DFT results

inverse spinel copper ferrite (Imma, No. 74) by r2SCAN+rVV10 → formation energy -1.44 eV per atom; vs expt.: CuFe2O4 (phase not stated): formation enthalpy -230.69 kcal/mol (single crystal, 298 K)